Computed values

1. Ta2W4Ti (R-3m): HSE06 bulk modulus 255 GPa
2. CuNiZr4 (P4/mmm): MACE-MPA-0 (machine-learned potential) bulk modulus 118 GPa
3. HfAgCsF6 (P312): HSE06 bulk modulus 18 GPa
4. Al2Pd (P-62m): MEAM (force field) bulk modulus 128 GPa
5. SrCdS2O8 (R-3): PBEsol bulk modulus 61 GPa
6. ZrBaN2 (I-42d): PET-OMat-S (machine-learned potential) bulk modulus 79 GPa
7. NaZnSb (sodium zinc antimonide) (P63mc): PET-OMat-S (machine-learned potential) bulk modulus 41 GPa
8. Cu4Ag2AsPS8 (Pm): MACE-MPA-0 (machine-learned potential) bulk modulus 56 GPa
9. CuAg (P4/mmm): N12 bulk modulus 115 GPa
10. RuIrW2 (P4/mmm): HSEsol bulk modulus 375 GPa
11. LaCaNaBr6 (P3): MACE-MPA-0 (machine-learned potential) bulk modulus 31 GPa
12. Ga3AlN3P (P3m1): HSE06 bulk modulus 151 GPa
13. NbCsK2O4 (I-4): PBEsol bulk modulus 32 GPa
14. IrRuYSi2 (I-4m2): PBEsol bulk modulus 179 GPa
15. Hf2Ti2CN3 (Cmmm): PBEsol bulk modulus 273 GPa
16. Pt2FeCr (I-4m2): PBEsol bulk modulus 219 GPa
17. RuMo2NbN4 (P3m1): PBEsol bulk modulus 309 GPa
18. RbKCl2F2 (Cmcm): PBEsol bulk modulus 22 GPa
19. ZrAg2CdS4 (I-4): PET-OMat-S (machine-learned potential) bulk modulus 52 GPa
20. Sn2Ni (Fm-3m): PET-OMat-S (machine-learned potential) bulk modulus 69 GPa
21. In3MgSr2 (Cm): MACE-MPA-0 (machine-learned potential) bulk modulus 29 GPa
22. L12 Ni3Au: PBEsol bulk modulus 212 GPa
23. Ga2Ti6C (P4/mmm): PET-MAD-S 1.6 (machine-learned potential) bulk modulus 123 GPa
24. InCsH4 (F-43m): LDA bulk modulus 12 GPa